At the WC level, PbZnSSe in P4/mmm, tetragonal shows a N(E) within ~0.2 eV of EF of 0.221 states/eV per atom and an average electron speed at the Fermi level of 6.934 10⁵ m/s.

According to SCAN, HgCdSeTe in I-4m2, tetragonal (remark: doubtful: it includes the strain energy of another functional's geometry) has an E_form of -0.4 eV/atom.